DFT results

formula & system & method & remark & result \\
\hline
a-InGaZnO$_{4}$ & O atom (bonded to 2 Ga and 1 Zn; to 2 Ga and 2 Zn without the defect; 2.74 Å from the defect) at an O vacancy holding two H (charge 0; as two H on metals; the missing O was bonded to 1 In and 2 Ga; nearest metals Ga at 2.0 Å, Ga at 2.0 Å, In at 2.4 Å, Zn at 2.9 Å and Zn at 3.0 Å) & r2SCAN & not checked against measurements; a learned potential made the glass; with the core hole its sign may differ & initial-state O 1s binding-energy shift (relative to its element's mean in the defect-free film) -0.26 eV; initial-state O 1s binding-energy shift (relative to the same atom without the defect) -0.16 eV \\
amorphous In-Ga-Zn oxide (In:Ga:Zn = 1:1:4) & O atom (bonded to 1 In, 1 Ga and 2 Zn; to 1 In, 1 Ga and 1 Zn without the defect; 2.76 Å from the defect) at interstitial H (charge -1; as H on metal; nearest metals Zn at 1.7 Å, In at 2.0 Å, Zn at 2.4 Å, Zn at 3.1 Å and Ga at 3.3 Å) & r2SCAN & not checked against measurements; a learned potential made the glass; usually not the lowest form at this charge; without the cell's charged background, about 0.2 eV higher per unit of positive charge; with the core hole its sign may differ & initial-state O 1s binding-energy shift (relative to its element's mean in the defect-free film) 0.09 eV; initial-state O 1s binding-energy shift (relative to the same atom without the defect) -0.02 eV \\
amorphous mixed oxide of indium, gallium and zinc in the atomic proportions 3:1:2 & O atom (bonded to 3 In and 1 Ga; 3.73 Å from the defect) at interstitial H (charge -1; as H on metal; nearest metals Ga at 1.6 Å, In at 2.2 Å, Zn at 3.2 Å, Zn at 3.3 Å and Zn at 3.3 Å) & r2SCAN & not checked against measurements; a learned potential made the glass; usually not the lowest form at this charge; without the cell's charged background, about 0.2 eV higher per unit of positive charge; with the core hole its sign may differ & initial-state O 1s binding-energy shift (relative to its element's mean in the defect-free film) -0.16 eV; initial-state O 1s binding-energy shift (relative to the same atom without the defect) 0.04 eV \\
amorphous mixed oxide of indium, gallium and zinc in the atomic proportions 1:4:1 & O atom (bonded to 1 In and 2 Ga; 2.69 Å from the defect) at an O vacancy holding one H (charge -1; as H on metal; the missing O was bonded to 1 In and 2 Ga; nearest metals Ga at 1.5 Å, In at 1.6 Å, Ga at 2.3 Å, Ga at 3.3 Å and Zn at 3.6 Å) & r2SCAN & not checked against measurements; a learned potential made the glass; metals trap two of the electrons, and in HSE06 such forms are almost never as stable as charge +1; without the cell's charged background, about 0.2 eV higher per unit of positive charge; with the core hole its sign may differ & initial-state O 1s binding-energy shift (relative to its element's mean in the defect-free film) 0.17 eV; initial-state O 1s binding-energy shift (relative to the same atom without the defect) -0.08 eV \\
amorphous mixed oxide of indium, gallium and zinc in the atomic proportions 1:1:2 & O atom (bonded to 1 In and 2 Zn; 2.94 Å from the defect) at interstitial H (charge -1; as H on metal; nearest metals Zn at 1.7 Å, Zn at 1.9 Å, In at 2.2 Å, Zn at 2.7 Å and Ga at 3.5 Å) & r2SCAN & not checked against measurements; a learned potential made the glass; usually not the lowest form at this charge; without the cell's charged background, about 0.2 eV higher per unit of positive charge; with the core hole its sign may differ & initial-state O 1s binding-energy shift (relative to its element's mean in the defect-free film) -0.67 eV; initial-state O 1s binding-energy shift (relative to the same atom without the defect) -0.29 eV \\
amorphous In-Zn mixed oxide with a molar In-to-Zn ratio of 1:3 & O atom (bonded to 1 In and 3 Zn; 2.90 Å from the defect) at interstitial H (charge -1; as H on metal; nearest metals Zn at 1.6 Å, Zn at 1.9 Å, In at 2.7 Å, Zn at 2.9 Å and Zn at 2.9 Å) & r2SCAN & not checked against measurements; a learned potential made the glass; usually not the lowest form at this charge; includes a lasting rearrangement of the glass; without the cell's charged background, about 0.2 eV higher per unit of positive charge; with the core hole its sign may differ & initial-state O 1s binding-energy shift (relative to its element's mean in the defect-free film) 0.07 eV; initial-state O 1s binding-energy shift (relative to the same atom without the defect) 0.15 eV \\
amorphous mixed oxide of indium, gallium and zinc in the atomic proportions 2:1:1 & O atom (bonded to 3 In and 1 Zn; 2.76 Å from the defect) at interstitial H (charge -1; as a hydroxyl; nearest metals In at 2.5 Å, In at 2.7 Å, Zn at 2.7 Å, In at 2.8 Å and Ga at 3.0 Å) & r2SCAN & not checked against measurements; a learned potential made the glass; metals trap two of the electrons, and in HSE06 such forms are almost never as stable as charge +1; includes a lasting rearrangement of the glass; without the cell's charged background, about 0.2 eV higher per unit of positive charge; with the core hole its sign may differ & initial-state O 1s binding-energy shift (relative to its element's mean in the defect-free film) 0.24 eV; initial-state O 1s binding-energy shift (relative to the same atom without the defect) 0.36 eV \\
amorphous In-Ga mixed oxide with a molar In-to-Ga ratio of 1:1 & O atom (bonded to 1 In and 2 Ga; 2.92 Å from the defect) at interstitial H (charge +1; as a hydroxyl; nearest metals In at 2.7 Å, Ga at 2.7 Å, In at 2.7 Å, Ga at 2.8 Å and In at 2.9 Å) & r2SCAN & not checked against measurements; a learned potential made the glass; includes a lasting rearrangement of the glass; without the cell's charged background, about 0.2 eV higher per unit of positive charge; with the core hole its sign may differ & initial-state O 1s binding-energy shift (relative to its element's mean in the defect-free film) 0.02 eV; initial-state O 1s binding-energy shift (relative to the same atom without the defect) 0.02 eV \\
amorphous mixed oxide of indium, gallium and zinc in the atomic proportions 1:3:6 & O atom (bonded to 1 In, 1 Ga and 1 Zn; 3.53 Å from the defect) at an O vacancy holding one H (charge +1; as H on metal; the missing O was bonded to 1 In, 1 Ga and 1 Zn; nearest metals Ga at 2.0 Å, Zn at 2.3 Å, In at 2.7 Å, Zn at 3.3 Å and Zn at 3.5 Å) & r2SCAN & not checked against measurements; a learned potential made the glass; includes a lasting rearrangement of the glass; without the cell's charged background, about 0.2 eV higher per unit of positive charge; with the core hole its sign may differ & initial-state O 1s binding-energy shift (relative to its element's mean in the defect-free film) -0.30 eV; initial-state O 1s binding-energy shift (relative to the same atom without the defect) -0.05 eV \\
amorphous In-Zn mixed oxide with a molar In-to-Zn ratio of 1:5 & O vacancy (charge +2) & r2SCAN & not checked against measurements; a learned potential made the glass; without the cell's charged background, about 0.2 eV higher per unit of positive charge; with the core hole its sign may differ; some sites include a lasting rearrangement of the glass & initial-state O 1s binding-energy shift (averaged over the O within 4 Å of the defect, relative to the same atoms without it, mean over 8 sites) 0.12 eV; initial-state O 1s binding-energy shift (averaged over the O within 4 Å of the defect, relative to the same atoms without it, lowest of 8 sites) -0.17 eV; initial-state O 1s binding-energy shift (averaged over the O within 4 Å of the defect, relative to the same atoms without it, highest of 8 sites) 0.36 eV \\
amorphous mixed oxide of indium, gallium and zinc in the atomic proportions 1:2:1 & O atom (bonded to 2 Ga and 1 Zn; 3.11 Å from the defect) at an O vacancy (charge 0; the missing O was bonded to 3 Ga; nearest metals Ga at 1.6 Å, Ga at 1.6 Å, Ga at 2.4 Å, Ga at 3.2 Å and Zn at 3.4 Å) & r2SCAN & not checked against measurements; a learned potential made the glass; with the core hole its sign may differ & initial-state O 1s binding-energy shift (relative to its element's mean in the defect-free film) 0.49 eV; initial-state O 1s binding-energy shift (relative to the same atom without the defect) 0.34 eV \\
amorphous In-Ga-Zn oxide (In:Ga:Zn = 3:1:1) & O atom (bonded to 1 In and 2 Zn; 3.60 Å from the defect) at interstitial H (charge -1; as a hydroxyl; nearest metals In at 2.7 Å, In at 2.8 Å, In at 2.9 Å, Ga at 2.9 Å and Zn at 3.1 Å) & r2SCAN & not checked against measurements; a learned potential made the glass; it may ionize in a larger cell; metals trap two of the electrons, and in HSE06 such forms are almost never as stable as charge +1; includes a lasting rearrangement of the glass; without the cell's charged background, about 0.2 eV higher per unit of positive charge; with the core hole its sign may differ & initial-state O 1s binding-energy shift (relative to its element's mean in the defect-free film) -0.77 eV; initial-state O 1s binding-energy shift (relative to the same atom without the defect) -0.73 eV \\